{"compound": "ScInTe2", "space_group": "R-3m, rhombohedral", "method": "r²SCAN", "elastic Debye temperature [K]": 212.7}
{"compound": "Te2As2S", "space_group": "P-1, triclinic", "method": "PET-OMat-S (machine-learned potential)", "remark": "doubtful: it includes the strain energy of another functional's geometry", "formation energy [eV per atom]": 0.00}